When pyrochlore Mn2In2O7 is calculated with HSE06 (on a learned potential's structures, which DFT didn't relax again where its forces were small, with any size correction from that potential's own relaxations, and in HSE06's lattice) (remark: here with no correction for the supercell's size), the Em(V_O) for 3D percolation (HSE06) is 0.82 eV.
We ran a search for hops corrected in HSE06 (with a learned potential, which alone relaxed some or all structures) on T1-phase NaNbO3 [Cmcm] (remark: here with no correction for the supercell's size) and found that its Em(V_O) for 3D percolation (HSE06) is 0.38 eV.
We ran a search for hops corrected in HSE06 (with a learned potential, which alone relaxed some or all structures) on delafossite cuprous ferrite [No. 166] and found that its Em(V_O) for 3D percolation (HSE06) is 2.40 eV.
When double perovskite Sr2NdTaO6 is calculated with a search for hops corrected in HSE06 (with a learned potential, which alone relaxed some or all structures), the Em(V_O) for 3D percolation (HSE06) is 1.08 eV.
We ran a search for hops corrected in HSE06 (with a learned potential, which alone relaxed some or all structures) on Sc2O3 (scandia) [No. 167] and found that its Em(V_O) for 3D percolation (HSE06) is 1.00 eV.
When CuCr2O4 [I41/amd] is calculated with a search for hops corrected in HSE06 (with a learned potential, which alone relaxed some or all structures), the Em(V_O) for 3D percolation (HSE06) is 1.52 eV.
When LaBO3 (lanthanum borate) [No. 62] is calculated with HSE06 (on a learned potential's structures, which DFT didn't relax again where its forces were small, with any size correction from that potential's own relaxations, and in HSE06's lattice) (remark: here with no correction for the supercell's size), the Em(V_O) for 3D percolation (HSE06) is 1.38 eV.
When ZrO2 [P42/nmc] is calculated with a search for hops corrected in HSE06 (with a learned potential, which alone relaxed some or all structures), the Em(V_O) for 3D percolation (HSE06) is 0.76 eV.
We ran a search for hops corrected in HSE06 (with a learned potential, which alone relaxed some or all structures) on CaSc2O4 (calcium scandate) [No. 62] (remark: here with no correction for the supercell's size) and found that its Em(V_O) for 3D percolation (HSE06) is 1.43 eV.
We ran a search for hops corrected in HSE06 (with a learned potential, which alone relaxed some or all structures) on Lu4Hf3O12 [No. 2] (remark: here with no correction for the supercell's size) and found that its Em(V_O) for 3D percolation (HSE06) is 1.19 eV.
When SrZrO3 (SZO) [No. 63] is calculated with a search for hops corrected in HSE06 (with a learned potential, which alone relaxed some or all structures) (remark: here with no correction for the supercell's size), the Em(V_O) for 3D percolation (HSE06) is 0.56 eV.
When Al2SeO6 [No. 136] (ion: O, by: vacancy, directions: 3) is calculated with HSE06 (on a learned potential's structures, which DFT didn't relax again where its forces were small, with any size correction from that potential's own relaxations, and in HSE06's lattice) (remark: here with no correction for the supercell's size), the Em(V_O) for 3D percolation (HSE06) is 2.96 eV.
When AgTaWO6 [No. 146] (ion: O, by: vacancy, directions: 3) is calculated with a search for hops corrected in HSE06 (with a learned potential, which alone relaxed some or all structures) (remark: here with no correction for the supercell's size), the Em(V_O) for 3D percolation (HSE06) is 0.51 eV.
We ran HSE06 (on a learned potential's structures, which DFT didn't relax again where its forces were small, with any size correction from that potential's own relaxations, and in HSE06's lattice) on SnVO4 [No. 109] (ion: O, by: vacancy, directions: 3) (remark: here with no correction for the supercell's size) and found that its Em(V_O) for 3D percolation (HSE06) is 0.51 eV.
We ran a search for hops corrected in HSE06 (with a learned potential, which alone relaxed some or all structures) on MgZr2O5 [Cmcm] (remark: here with no correction for the supercell's size) and found that its Em(V_O) for 3D percolation (HSE06) is 1.56 eV.
We ran a search for hops corrected in HSE06 (with a learned potential, which alone relaxed some or all structures) on Bi2Ti4O11 [C2/c] (ion: O, by: vacancy, directions: 3) (remark: here with no correction for the supercell's size) and found that its Em(V_O) for 3D percolation (HSE06) is 1.04 eV.